Simulation summary

V6Mn7 (R-3m) | r2SCAN | N(EF) 0.76 per eV per atom
Ti3CoPt (P2_1/m) | r2SCAN | N(EF) 0.66 per eV per atom
Hf4AlSnC2 (P-6m2) | r2SCAN | N(EF) 0.31 per eV per atom
CuIn4 (I4/mmm) | r2SCAN | N(EF) 0.34 per eV per atom